{"formula": "bare rutile TiO2(110)", "case": "reaction InMe3 → InMe2* + Me* (dissociative adsorption), surface supercell of 1.15 nm²", "xc": "r2SCAN+rVV10", "remark": "sensitive to the slab's thickness", "length of the newly formed In-O bond in the product [Å]": 2.13, "length of the newly formed C-Ti bond in the product [Å]": 2.12}
{"formula": "hydroxylated monoclinic-phase HfO2 (-111), OH site density 2.3 per nm² terminal plus 2.3 per nm² bridging", "case": "reaction O-H* + InMe3 → O-InMe2* + CH4 (first ligand exchange), surface supercell of 1.31 nm²", "xc": "r2SCAN+rVV10", "length of the newly formed In-O bond in the product [Å]": 2.17}